{"compound": "Ba2Cu2Cd2S5", "space_group": "C2/m", "system": "(100) surface, 19.9 Å film", "method": "r2SCAN+SOC", "remark": "doubtful: it includes the strain energy of another functional's geometry", "surface energy per unit area [J m⁻²]": 0.54}
{"compound": "In2Ga6Se7S", "space_group": "Cm", "system": "isolated sheet, 1 layer thick", "method": "r2SCAN+D3(BJ)", "calculated bandgap energy [eV]": 2.26}
{"compound": "Sr3MgIn2", "space_group": "P2/m", "method": "DFT (PBEsol)", "Debye characteristic temperature from elastic data [K]": 205.8}
{"compound": "TiIrCoSi", "space_group": "F-43m", "system": "(110) surface, 4.2 Å film", "method": "DFT (r2SCAN)", "remark": "not the ground state", "net magnetization [μB/atom]": 0.11}
{"compound": "MnSn (10-10)", "space_group": "P6/mmm", "system": "16.9 Å thick", "method": "hybrid DFT (HSE06)", "net magnetization [μB/atom]": 1.90}
{"compound": "trirutile WV2O6 (0 0 1)", "system": "8.6 Å thick", "method": "DFT (PBEsol)", "DOS near EF (about ±0.2 eV) [states/eV per atom]": 0.562, "near-EF spin polarization [%]": 76.64, "highest spin magnetic moment among all atomic sites [μ_B]": 1.348}
{"compound": "Sr6N2BiSb", "space_group": "Fm-3m", "system": "neutral Sr vacancy (V_Sr), 30-atom host supercell, chemical potentials taken from the elemental phases", "method": "MACE-MPA-0 (machine-learned potential)", "E_f [eV]": 2.43}
{"compound": "Fe5Pt4Ni7", "space_group": "Pmmm", "method": "DFT (r2SCAN)", "a-axis length [angstrom]": 3.664, "unit-cell edge length b [angstrom]": 3.671, "c [angstrom]": 14.71}
{"compound": "sodium nickelate (NaNiO2)", "space_group": "P21/c", "system": "(0 1 0) surface, 13.5 Å thick", "method": "hybrid DFT (HSE06)", "ionisation energy [eV]": 5.05}
{"compound": "SrPt2CuSi2", "space_group": "P-3m1", "method": "DFT (r2SCAN)", "DOS near EF (about ±0.4 eV) [states/eV per atom]": 0.315}
{"compound": "Ca9TeSe2C9", "space_group": "P-62m", "method": "hybrid DFT (HSE06)", "calculated bandgap energy [eV]": 1.84}
{"compound": "Ti3TaGa2C2 (11-20)", "space_group": "P3m1", "system": "7.6 Å thick", "method": "DFT (LDA)", "DOS near EF (about ±0.2 eV) [states/eV per atom]": 0.659}
{"compound": "W2Co3Pt4", "space_group": "C2/m", "method": "DFT (PBEsol)", "average volume per atom [Å³/atom]": 13.5}
{"compound": "Ta4N5", "space_group": "I4/m", "system": "N-site P (P_N) (4-fold site), substituted fraction x = 1/20", "method": "DFT (r2SCAN)", "DOS near EF (about ±0.4 eV) [states/eV per atom]": 0.212}
{"compound": "InAsS", "space_group": "P21/m", "method": "DFT (PBEsol)", "a-axis length [angstrom]": 3.967, "unit-cell edge length b [angstrom]": 3.844, "c [angstrom]": 8.414, "ρ [g cm⁻³]": 5.750, "mean nearest-neighbor separation [angstrom]": 2.543, "mean separation ⟨d⟩ between arsenic and its 3 closest neighbors [angstrom]": 2.573}
{"compound": "Pt4ZnIn2Ga", "space_group": "Fmm2", "method": "DFT (PBEsol)", "remark": "doubtful: the cell and its end members may not have kept one structure", "mixing enthalpy with respect to I4/mmm Pt4Zn3Ga and I4/mmm Pt4In3Ga [meV per atom]": 32.4}